First-principles data

Task: estimate the rev-vdW-DF2 result for an atomically thin sheet of Hf2ZrS6.
Answer: ionization potential 6.56 eV

Q: What does PBEsol give for an atomically thin sheet of SnGeBi4Te8 (remark: doubtful)?
A: The ionization potential is 5.09 eV.

Q: What does r²SCAN give for an atomically thin sheet of SnZnSe2 (remark: doubtful)?
A: The ionization potential is 5.52 eV.

Task: estimate the HSE06 result for a sheet of Sb2S3.
Answer: ionization potential 5.73 eV

Q: What does PBE give for an atomically thin sheet of Ge2BiSb3Te8 (+0.75% in-plane biaxial strain) (remark: doubtful)?
A: The ionization potential is 4.61 eV.

Q: What does revPBE give for an atomically thin sheet of ordered Hg0.5Zn0.5Cl2 (+3% in-plane uniaxial strain perpendicular to the shortest lattice vector, other dimensions fixed)?
A: The ionization potential is 7.60 eV.

Task: estimate the PBEsol result for a sheet of WMoS4 (+2% uniaxial strain in its plane, at right angles to a shortest lattice vector).
Answer: ionization potential 5.86 eV

Q: What does LDA give for an atomically thin sheet of ordered Hf0.5Zr0.5S2?
A: The ionization potential is 6.52 eV.

Task: estimate the AM05 result for a sheet of HfSnS4.
Answer: ionization potential 6.45 eV

Task: estimate the PBE0@PBE result for an atomically thin sheet of WSSe (remark: doubtful).
Answer: ionization potential 6.35 eV

Task: estimate the PBE0@PBE result for an atomically thin sheet of BiInSTe2 (remark: doubtful).
Answer: ionization potential 5.73 eV

Task: estimate the PBE+U result for an atomically thin sheet of CoI2 (remark: doubtful).
Answer: ionization potential 5.95 eV